We ran DFT (r2SCAN) on Sc6C2Bi3 [I4/mmm] and found that its Sc 3d PDOS per atom integrated over occupied states is 1.8, its C 2p PDOS per atom integrated over occupied states is 3.5, its centroid of the occupied C 2p PDOS (EF = 0) is -2.60 eV, its Bi 6s PDOS per atom integrated over occupied states is 1.7, its centroid of the occupied Bi 6s PDOS (EF = 0) is -11.57 eV and its Bi 6p PDOS per atom integrated over occupied states is 4.0.